{"formula": "MgCdZn2Se4", "sg": "Cm", "xc": "PET-OMat-S (machine-learned potential)", "remark": "without LO-TO splitting", "highest zone-center phonon [cm⁻¹]": 279}
{"formula": "monoclinic Pt5Ni3Ge7Si", "sg": "Pm", "case": "As replacing Ge (site 7 of 7), 1 of 21 replaced", "xc": "r2SCAN", "density of states within about 0.4 eV of the Fermi level [states/eV per atom]": 0.311}
{"formula": "tetragonal Au3Cu2", "sg": "I4/mmm", "xc": "r2SCAN", "formation energy [eV per atom]": -0.05}
{"formula": "L12 titanium trialuminide", "sg": "Pm-3m", "case": "Si replacing Al, 1 of 48 replaced", "xc": "r2SCAN+SOC", "remark": "doubtful: it includes the strain energy of another functional's geometry", "substitution energy [eV]": 0.50}
{"formula": "trigonal Ru3Pt2Ni", "sg": "P3m1", "xc": "HSE06", "density of states within about 0.2 eV of the Fermi level [states/eV per atom]": 0.822}
{"formula": "2H-barium nickelate", "sg": "P63/mmc", "case": "W replacing Ni, 1 of 6 replaced", "xc": "r2SCAN", "lattice constant a [Å]": 5.698, "lattice constant c [Å]": 4.872, "mean distance from the doped site to its 6 nearest neighbours [Å]": 1.928, "change in volume per atom [%]": 3.867}
{"formula": "tetragonal Mg2ScZn", "sg": "P4mm", "case": "(110) slab, 17.8-Å-thick slab", "xc": "HSE06", "remark": "doubtful: it includes the strain energy of another functional's geometry", "surface energy [J/m²]": 0.92}
{"formula": "monoclinic Ca2Co3O8", "sg": "C2/m", "xc": "PBEsol+DMFT", "largest lasting moment of a d shell in the paramagnet [μB]": 0.975, "largest instantaneous moment of a d shell [μB]": 1.556}
{"formula": "tetragonal Sc4ZrAg5", "sg": "P4/mmm", "case": "(110) slab, 7.1-Å-thick slab", "xc": "r2SCAN", "density of states within about 0.2 eV of the Fermi level [states/eV per atom]": 1.137}
{"formula": "LaOH", "sg": "R-3m", "case": "(11-20) surface, 6.0 Å film", "xc": "r2SCAN+D4+SOC", "electron affinity [eV]": 1.04}
{"formula": "orthorhombic NbRuRhPt", "sg": "Pmmm", "xc": "LDA", "density of states within about 0.4 eV of the Fermi level [states/eV per atom]": 0.635}
{"formula": "tetragonal Ca2Cu4ZnGa3", "sg": "P-4m2", "xc": "r2SCAN+D4", "density of states within about 0.4 eV of the Fermi level [states/eV per atom]": 0.443}
{"formula": "monoclinic BaSr2Mg3O6", "sg": "C2", "xc": "rigid-ion Morse (force field)", "volume [Å³ per atom]": 16.2}
{"formula": "rhombohedral LaFe2Si", "sg": "R3m", "case": "neutral Fe vacancy defect (site 2 of 2), 32-atom host supercell", "xc": "r2SCAN", "density of states within about 0.4 eV of the Fermi level [states/eV per atom]": 0.710, "spin polarisation near the Fermi level [%]": -29.05, "largest spin moment on one atom [μB]": 2.638}
{"formula": "tetragonal TiNb2Sn", "sg": "P42/mmc", "case": "neutral Sn-on-Nb antisite, 32-atom host supercell", "xc": "r2SCAN", "mean outward shift of the defect site's first shell of neighbours [Å]": 0.054, "largest shift of a host atom [Å]": 0.160}
{"formula": "FeTa2S6", "sg": "C2/m", "case": "sheet, 1 layer", "xc": "HISS", "largest spin moment on one atom [μB]": 2.220}
{"formula": "triclinic LaAu9Zn3", "sg": "P-1", "case": "neutral Zn-on-Au antisite (12-fold site), 26-atom cell, μ_i = μ_i(pure element)", "xc": "HSE06", "remark": "doubtful: it includes the strain energy of another functional's geometry", "formation energy [eV]": -0.09}
{"formula": "α-tungsten diphosphide", "case": "Ir replacing W, 1 of 12 replaced", "xc": "HSE06", "substitution energy [eV]": 0.58}
{"formula": "MgLa2HfO6", "sg": "R-3", "case": "(11-20) surface, 5.7 Å film", "xc": "PBEsol", "theoretical band gap [eV]": 3.62}
{"formula": "orthorhombic Cu2HgSiS4", "sg": "Pmn21", "case": "vanadium replacing Cu, 1 of 8 replaced", "xc": "r2SCAN+rVV10", "net spin moment of the cell [μB]": 2.074, "largest spin moment on one atom [μB]": 2.291}
{"formula": "monoclinic Pd5AuIn6", "sg": "P2/m", "xc": "PBEsol", "shortest distance between two atoms [Å]": 2.766}
{"formula": "tetragonal Li2MnSnSe4", "sg": "I-4", "case": "neutral Sn vacancy defect, 32-atom cell, μ_i = μ_i(pure element)", "xc": "MACE-MPA-0 (machine-learned potential)", "formation energy [eV]": 3.35}
{"formula": "Ti3Ga", "case": "thin (111)-oriented layer, ≈9 Å thick, Ga → Au substitution at the outermost Ga sites", "xc": "r2SCAN", "remark": "doubtful", "work function [eV]": 4.42}
{"formula": "monoclinic AlIn2GaP3Sb", "sg": "Pm", "xc": "SevenNet-0 (machine-learned potential)", "volume [Å³ per atom]": 25.7}